PBEsol run on AgLaZnIn₂ [I4mm, No. 107], using the MgLaZnIn₂ cell parameters finished: density of states within about 0.2 eV of the Fermi level = 0.533 states/eV per atom, Drude plasma energy (mean over directions) = 4.829 eV, Drude plasma energy (in the basal plane) = 5.115 eV, Drude plasma energy (along c) = 4.199 eV, resistivity times mean free path, ρλ (mean over directions) = 13.71 10⁻¹⁶ Ω m², resistivity times mean free path, ρλ (in the basal plane) = 12.48 10⁻¹⁶ Ω m²
MACE-MPA-0 (machine-learned potential) run on Cu₂STe [P4̄m2, No. 115] finished: volume = 21.4 Å³ per atom
BLYP run on TiW₂CN₂ [Amm2, No. 38] (remark: doubtful: it includes the strain energy of another functional's geometry) finished: formation energy = -0.60 eV per atom
WC run on BaPbMo2O6 [Fm-3m] (remark: doubtful: it includes the strain energy of another functional's geometry) finished: energy of mixing from BaMoO3 and PbMoO3 in the Pm-3m structure = -1.157 meV/atom
PBEsol run on Rh2Ni [Immm] finished: density of states within about 0.2 eV of the Fermi level = 1.668 states/eV per atom, mean Fermi velocity = 2.684 10⁵ m/s, shear modulus (Hill average) = 131.4 GPa, Young's modulus (Hill average) = 339.9 GPa, Poisson's ratio (Hill average) = 0.293, longitudinal speed of sound in a polycrystal = 6.199 km/s
PBEsol run on W₂Ga [Fmmm, No. 69] finished: highest zone-centre vibration of the computed cell = 227.3 cm⁻¹
HSE06 run on Ba4SiP [P4/mmm] finished: formation energy = -0.65 eV per atom
PET-OMAD-S (machine-learned potential) run on MgSn₂Se₂Te [P3m1, No. 156] finished: shear modulus (Hill average) = 24.90 GPa, Young's modulus (Hill average) = 63.87 GPa, elastic constant C11 = 80.41 GPa, elastic constant C12 = 29.61 GPa, elastic constant C13 = 37.41 GPa, elastic constant C33 = 70.60 GPa
HSE06 run on LaTaO₄ [I4₁/amd, No. 141] finished: calculated band gap = 6.10 eV
HSE06 run on Cs₂KIrBr₆ [Fm3̄m, No. 225] finished: calculated band gap = 3.03 eV
HSE06+BSE run on Ba2SrCl6 [P-62m], +4.5% shear strain between [1-100] and [0001] finished: refractive index at 589 nm with excitons = 1.963
HSEsol run on CaYCo2Ge2 [P-3m1] finished: calculated band gap = 0.00 eV
rVV10 run on Hf3Te2SH3Br3 [Cm] (remark: doubtful) finished: hole mass (harmonic mean over directions) = 0.700 m_e
mTASK run on BiGaS3 [P21/m] finished: hole mass (harmonic mean over directions) = 1.765 m_e
LDA run on BaSrGa2Si2 [Pmm2] finished: density of states within about 0.4 eV of the Fermi level = 0.414 states/eV per atom
PBEsol run on GaB3PAs3 [Cm] finished: shear modulus (Hill average) = 96.26 GPa, Young's modulus (Hill average) = 228.1 GPa, Poisson's ratio (Hill average) = 0.185, Vickers hardness (empirical estimate) = 14.54 GPa, longitudinal speed of sound in a polycrystal = 7.086 km/s